Calculated properties

Formula	Symmetry	Functional	Result
intermetallic BaRh3In2	No. 191	r²SCAN	main component Vzz of the EFG tensor at Ba 5.54 ×10²¹ V/m²; Ba-site field-gradient asymmetry parameter 0.00; modulus of the barium nuclear quadrupole coupling e²Qq/h 31.6 MHz; frequency of the uppermost Ba NQR line 15.8 MHz; main component Vzz of the EFG tensor at Rh -4.98 ×10²¹ V/m²; Rh-site field-gradient asymmetry parameter 0.57
sodium thallium indium chloride (NaTl3In2Cl6)	No. 12	r2SCAN+rVV10	formation energy from the elements -1.25 eV per atom